| crystal | case | theory | remark | thermodynamic transition level ε(+1/0) relative to the 4H-SiC valence band maximum [eV] |
|---|---|---|---|---|
| interstitial H at the interfaces of SiO2 with both polar surfaces of 4H-SiC | 3.1 Å deep in amorphous SiO2, counted from interface 2 (C face (000-1) of 4H-SiC), coordinated by 1 O at charge +1, by 1 O at charge -1 | r²SCAN | one site in one model; one charge is only metastable; its rebonding leaves an atom further out short of a bond; the H stays a proton, with its electrons on the stack's own atoms; the same calculation in HSE06 missed its lab check | -0.10 |